When a Ga atom (bonded to 4 O; 1.38 Å from the defect) at an O vacancy (charge +2; the missing O was bonded to 3 Ga; nearest metals Ga at 1.4 Å, Ga at 2.2 Å, Ga at 2.4 Å, Ga at 3.4 Å and Ga at 3.5 Å) in amorphous indium gallium oxide with an atomic In:Ga ratio of 1:5 is calculated with LAK on r²SCAN geometries (remark: such values missed their lab check; a learned potential made the glass; the structure isn't a minimum in HSE06; includes a lasting rearrangement of the glass), the nuclear quadrupole coupling constant C_Q of ⁷¹Ga is -14.5 MHz.
When a Ga atom (bonded to 5 O at 1.88 to 1.99 Å) in amorphous Ga-Zn oxide (Ga:Zn = 5:1) (defect-free, quenched sample 6) is calculated with LAK on r²SCAN geometries (remark: such values missed their lab check; a learned potential made the glass), the nuclear quadrupole coupling constant C_Q of ⁷¹Ga is 14.8 MHz.